CF2(ads) on clean Nb(110), undissociated, 0.81 molecules/nm² by vdW-DF2 (remark: at best metastable, as a reacted form is lower in r2SCAN+rVV10) → minimum C-Nb distance between adsorbate C and surface Nb 2.16 angstrom